First-principles data

r2SCAN+D3(BJ) gives a neutral Cl vacancy in Li2TeCl6 (space group P-31m) (27-atom cell) an average outward displacement of the defect's nearest neighbors of 0.105 angstrom and a maximum host-atom displacement Δr_max of 0.266 angstrom. DFT-r2SCAN predicts that a neutral vacant gallium site (site 2 of 3) in monoclinic ordered In0.5Ga0.5P0.5As0.5 (space group Pm) (supercell of 24 atoms) has an average outward displacement of the defect's nearest neighbors of -0.202 angstrom and a maximum host-atom displacement Δr_max of 0.255 angstrom. DFT-r2SCAN predicts that a neutral vacant boron site in orthorhombic Al2GaBAs4 (space group Pmm2) (supercell of 64 atoms) has an average outward displacement of the defect's nearest neighbors of 0.083 angstrom and a maximum host-atom displacement Δr_max of 0.264 angstrom. DFT-r2SCAN gives a neutral vacant silicon site (site 1 of 8) in rhombohedral ordered Si0.5Ge0.5 (space group R3m) (supercell of 48 atoms) an average outward displacement of the defect's nearest neighbors of -0.540 angstrom and a maximum host-atom displacement Δr_max of 1.999 angstrom.